Computed values

* SnPbSe$_2$ [Pmc2$_1$]: vdW-DF2 (remark: doubtful: it includes the strain energy of another functional's geometry) formation energy referenced to the Pnma phases of SnSe and PbSe 33.98 meV atom⁻¹